At the r²SCAN+U level, Li3Mn2Cl8 (C2/m) shows a volume per atom of 20.8 A^3/atom.